Simulation summary

Task: estimate the BEEF-vdW result for AgCaAsS4 (I-4, tetragonal).
Answer: frequency of the lowest Γ-point optical mode (negative values denote imaginary frequencies) 46.87 cm-1

Q: What does PBEsol give for V3Re (P4/mmm, tetragonal)?
A: The formation enthalpy is -0.25 eV per atom.

Task: estimate the PBEsol result for CdIn2SiN4 (I-42m) (at 5 GPa).
Answer: calculated min. direct gap 1.003 eV

Task: estimate the PET-OMat-S (machine-learned potential) result for MoNb3C2N2 (P4/mmm, tetragonal).
Answer: average volume per atom 11.0 Å³/atom

Task: estimate the r2SCAN result for WNb (P21/m, monoclinic) (with the lattice vectors of TaNb).
Answer: mean NN distance 2.823 Å and avg. NN distance at the W site (14 neighbors) 3.046 Å

Task: estimate the r2SCAN result for PtCdAgZn (P4mm).
Answer: formation enthalpy -0.18 eV per atom

Q: What does rSCAN give for AgIr7 (P4/mmm, tetragonal) (ε_biax = -0.5% in the (110) plane)?
A: The mean density of states in a window of roughly ±0.2 eV centred on EF is 0.856 states/eV per atom.

When unstrained Hf3Si2 (U3Si2 type, P4/mbm) is measured, a = 7, c = 3.671 Å and the density is 10.92 g/cm³.
Q: What does r2SCAN give for Hf3Si2 (P4/mbm, tetragonal) (ε_biax = -1% in the (001) plane)?
A: The unit-cell parameter a is 6.929 Å, the lattice parameter c is 3.691 Å, the mass density is 11.09 g/cm3, the mean NN distance is 2.603 Å, the shortest Si–neighbor distance in the first coordination shell is 2.423 Å and the distance from Si to its farthest first-shell neighbor is 2.786 Å.

Q: What does PBEsol give for Sc3RhZn2 (P4/mmm, tetragonal) (with the lattice vectors of Y3RhZn2)?
A: The mean density of states in a window of roughly ±0.2 eV centred on EF is 0.830 states/eV per atom.

Q: What does PBEsol give for Cd2HgCu2S5 (R3m, rhombohedral) (remark: without LO-TO splitting)?
A: The ω_max(Γ) is 312 cm-1.

Task: estimate the LDA result for Sc3AgAl2 (P4/mmm, tetragonal) (remark: doubtful).
Answer: mean density of states in a window of roughly ±0.2 eV centred on EF 0.661 states/eV per atom

Task: estimate the PBEsol result for Ti3Mo3Au2 (R32, rhombohedral) (remark: without LO-TO splitting).
Answer: ω_max(Γ) 293 cm-1